Computed values

bare GaN(10-10), surface Ga atom (bonded to 3 N, and to N of the adsorbate; level with the adsorbate-free surface's top heavy atom) beside intact adsorbed SiMe3(NMe2), coverage 1.01 per nm²
functional: HSE06 ΔSCF on r²SCAN+rVV10 geometries
remark: its lab check passed, but had no case like this; its calibration, in a metal, may not carry over; at best metastable, as a reacted form is lower
core-level Ga 2p3/2 binding energy (from the vacuum level of the adsorbate-free surface, calibrated to one measured line): 1121.83 eV

α-Al2O3 (space group R-3c), Ga on Al's site next to interstitial H, in its lowest form at each charge
functional: DFT-HSE06
remark: not checked against measurements
lowest principal value of the elastic dipole (positive if it expands the crystal) (charge -1, Fermi level at the valence band top): -2.3 eV
middle principal value of the elastic dipole (positive if it expands the crystal) (charge -1, Fermi level at the valence band top): 21.0 eV
highest principal value of the elastic dipole (positive if it expands the crystal) (charge -1, Fermi level at the valence band top): 21.0 eV